Computed values

compound; symmetry; case; theory; remark; surface energy [J/m2]
Fe2PtNi; I4/mmm; (100) surface, 3.6 Å film; PBEsol; -; 2.56
Al2CuNi2; #156; (11-20) slab, 7.9-Å-thick slab; HSE06; doubtful: it includes the strain energy of another functional's geometry; 1.58
MnCoAlB2; Amm2; (010) surface, 7.2 Å film; HSE06; doubtful: it includes the strain energy of another functional's geometry; 1.62
TaCa2Na3O6; #70; (001) slab, 9.8-Å-thick slab; HSE06; -; 1.02
AlPd3; #140; (101) slab, 6.7-Å-thick slab; PBEsol; -; 1.70
Ni5Si; #189; (10-10) slab, 14.7-Å-thick slab; SevenNet-0 (machine-learned potential); -; 1.86
InCuMgTe3; #8; (010) slab, 4.4-Å-thick slab; MS0; doubtful: it includes the strain energy of another functional's geometry; 0.28
BaAs3; #14; (010) slab, 11.7-Å-thick slab; PBEsol; -; 0.47
Zn5Pd; #38; (110) slab, 4.6-Å-thick slab; PET-OMat-S (machine-learned potential); doubtful; 0.64
Al2AgSrSi; #44; (100) slab, 8.4-Å-thick slab; PBEsol; -; 1.08
Cu2Ca3O5; #71; (010) slab, 5.7-Å-thick slab; r2SCAN+D4; -; 1.44
In3N2P; #44; (100) slab, 7.4-Å-thick slab; PBEsol; -; 0.93